* FeLi4N2 [#2]: HSE06 theoretical band gap 1.53 eV
* CrIrTe [#38]: r2SCAN+rVV10 states at Fermi level with spin-orbit coupling 0.44 per eV per atom
* AlGa6Sn [#123]: r2SCAN states at the Fermi level 0.37 per eV per atom
* BiC2Ti3 [#194]: r2SCAN colour CIELAB (L*) 72, colour CIELAB (a*) 6, colour CIELAB (b*) -4, colour CIELAB (C*) 7
* Au8In2Ga [Immm]: r2SCAN reflectance (450 nm) 65 %, reflectance (550 nm) 68 %, reflectance (633 nm) 70 %, reflectance (650 nm) 70 %
* CsBiBeCl6 [P3]: r2SCAN shifted to the HSE06 gap + spin-orbit coupling onset of direct absorption at 1 per μm 4.30 eV, theoretical onset above band gap 0.18 eV, onset of direct absorption at 10 per μm 4.35 eV, direct absorption at 589 nm 0.00 per μm, efficiency of an ideal solar cell 0.5 μm thick by direct absorption 0.0 %
* ScHfN2 [R-3m]: r2SCAN states at the Fermi level 0.22 per eV per atom
* Zr4SiC2P [P-6m2]: r2SCAN reflectance (450 nm) 43 %, reflectance (550 nm) 48 %, reflectance (633 nm) 57 %, reflectance (650 nm) 59 %